According to HSE06-D3(BJ)//r²SCAN+rVV10, the reaction O-H* + O-BF2* → (O)2BF* + HF (later ligand exchange; following O-H* + BF3 → O-BF2* + HF; the grafted B is bonded to one O and one OH of the surface) on non-crystalline SiO2 bearing 4.1 surface OH groups per nm² (cell area 1.45 nm²) (remark: one patch of a glass that a learned potential made) has a position of the reacted slab's lowest empty electronic state relative to E_vac after release of any product gas of -1.62 eV.